Formula; Case; Method; Remark; Result
gas-phase reaction Zr(hmds)(OMe)3 → Zr(OMe)3 + hmds; hmds: bis(trimethylsilyl)amido; ωB97M(2)//PBE0-D3(BJ); not checked against measurements; bond dissociation enthalpy at 298 K 452.1 kJ mol⁻¹
the gas-phase reaction CaI2 → CaI + I; -; r2SCAN-D4//PBE0-D3(BJ); not checked against measurements; bond dissociation enthalpy at 298 K 357.6 kJ mol⁻¹
gas-phase reaction Ta(NtBu)(NEtMe)3 → Ta(NtBu)(NEtMe)2 + NEtMe; -; r2SCAN-D4//PBE0-D3(BJ); not checked against measurements; bond dissociation enthalpy at 298 K 354.7 kJ mol⁻¹
gas-phase reaction LaCp3(py) → LaCp3 + pyridine; py: pyridine; ωB97M-V//PBE0-D3(BJ); not checked against measurements; "bond dissociation enthalpy at 298 K 84.3 kJ mol⁻¹; ΔG_rxn at 298 K and 1 bar 36 kJ mol⁻¹; ΔG_rxn at 500 K and 1 bar 1 kJ mol⁻¹; ΔG_rxn at 700 K and 1 bar -34 kJ mol⁻¹"
gas-phase reaction ZnEt2(NH3) → ZnEt2 + NH3; -; ωB97M-V//PBE0-D3(BJ); not checked against measurements; "bond dissociation enthalpy at 298 K 32.0 kJ mol⁻¹; ΔG_rxn at 298 K and 1 bar -8 kJ mol⁻¹; ΔG_rxn at 500 K and 1 bar -36 kJ mol⁻¹; ΔG_rxn at 700 K and 1 bar -64 kJ mol⁻¹"
the gas-phase reaction Zn(SiH3)Cl → ZnCl + SiH3; -; PBE0-D3(BJ); -; "bond dissociation enthalpy at 298 K 289.7 kJ mol⁻¹; entropy of reaction at 298 K and 1 bar 152 J/(mol K)"
gas-phase reaction GeMe3Cl → GeMe3 + Cl; -; r2SCAN-D4//PBE0-D3(BJ); -; bond dissociation enthalpy at 298 K 432.1 kJ mol⁻¹
gas-phase reaction SnMe3(Me-amd) → SnMe3 + Me-amd; Me-amd: N,N'-dimethylacetamidinato; ωB97M-V//PBE0-D3(BJ); not checked against measurements; "bond dissociation enthalpy at 298 K 305.2 kJ mol⁻¹; ΔG_rxn at 298 K and 1 bar 249 kJ mol⁻¹; ΔG_rxn at 500 K and 1 bar 209 kJ mol⁻¹; ΔG_rxn at 700 K and 1 bar 170 kJ mol⁻¹"
gas-phase reaction TiCl4(py) → TiCl4 + pyridine; py: pyridine; r2SCAN-D4//PBE0-D3(BJ); not checked against measurements; bond dissociation enthalpy at 298 K 60.7 kJ mol⁻¹
gas-phase reaction AuCl(NMe3) → AuCl + NMe3; -; ωB97M(2)//PBE0-D3(BJ); this method missed its lab check; bond dissociation enthalpy at 298 K 214.7 kJ mol⁻¹
the gas-phase reaction TiCl3(OH) → TiCl3 + OH; -; ωB97M(2)//PBE0-D3(BJ); not checked against measurements; bond dissociation enthalpy at 298 K 430.3 kJ mol⁻¹
gas-phase reaction B(nBu)Cl2 → BCl2 + nBu; -; CCSD(T)//PBE0-D3(BJ); not checked against measurements; bond dissociation enthalpy at 298 K 429.3 kJ mol⁻¹
gas-phase reaction InCp → In + Cp; -; ωB97M-V//PBE0-D3(BJ); "not checked against measurements; spin-orbit coupling is treated only roughly"; "bond dissociation enthalpy at 298 K 307.9 kJ mol⁻¹; ΔG_rxn at 298 K and 1 bar 264 kJ mol⁻¹; ΔG_rxn at 500 K and 1 bar 235 kJ mol⁻¹; ΔG_rxn at 700 K and 1 bar 206 kJ mol⁻¹"
gas-phase reaction LaCp2(iBu) → LaCp2 + iBu; -; r2SCAN-D4//PBE0-D3(BJ); not checked against measurements; bond dissociation enthalpy at 298 K 239.2 kJ mol⁻¹
gas-phase reaction SiH3(hmds) → SiH3 + hmds; hmds: bis(trimethylsilyl)amido; PBE0-D3(BJ); not checked against measurements; "bond dissociation enthalpy at 298 K 430.7 kJ mol⁻¹; entropy of reaction at 298 K and 1 bar 189 J/(mol K)"
gas-phase reaction Fe(CO)4(N2) → Fe(CO)3(N2) + CO; -; PBE0-D3(BJ); "this method missed its lab check; a ground state's spin is unsure"; "bond dissociation enthalpy at 298 K 124.5 kJ mol⁻¹; entropy of reaction at 298 K and 1 bar 190 J/(mol K)"